DFT results

| Crystal | Space group | System | Method | Remark | Volume [Å³ per atom] |
|---|---|---|---|---|---|
| TaTiRu₃Co₃ | P4mm, No. 99 | - | TM | - | 13 |
| SnPtS₂Te₂ | P3m1, No. 156 | +1% biaxial strain in the (0001) plane | rVV10 | doubtful: it relaxed to a cell whose proportions differ from the given one's by over 8% | 26 |
| Cs₂RbCl₃ | P3̄m1, No. 164 | - | MACE-MPA-0 (machine-learned potential) | - | 42 |
| Rb₂TlInO₄ | P2/m, No. 10 | -2% biaxial strain in the (010) plane | MACE-MPA-0 (machine-learned potential) | - | 16 |